Simulation summary

Crystal, Symmetry, Case, Functional, Result, experiment
Zn2As3I, "C2/c, No. 15", -, DFT (PBE), V/N 24.3 Å^3/atom, -
ordered ZnS0.5Te0.5, "R3m, No. 160", "neutral Te vacancy (VTe), periodic cell with 28 atoms", HSE06@PBE, calculated largest energy gap near the Fermi level 1.773 eV; calculated E_LUMO − E_HOMO 1.773 eV, undoped ZnS0.5Te0.5 (alloy): band gap = 2.36 eV